Calculations on the (0001) surface plane of Mo3Nb2 (R-3m) (9.2 Å thick layer) with r²SCAN yield a N(E) within ~0.2 eV of E_F of 0.966 states/eV per atom.

Calculations on the (10-11) surface plane of RuKO3 (R-3m) (13.4 Å thick layer) with AM05 yield a N(E) within ~0.2 eV of E_F of 0.515 states/eV per atom.